{"compound": "RuAl6Si2", "space_group": "P-62m", "system": "(10-10) surface, 5.8 Å film", "method": "HISS", "density of states within about 0.2 eV of the Fermi energy [states/eV per atom]": 0.244}
{"compound": "ScPdGa(101̄0) surface", "space_group": "P6̄2m", "system": "film 18.9 angstroms in thickness", "method": "DFT-r2SCAN", "density of states within about 0.2 eV of the Fermi energy [states/eV per atom]": 0.631}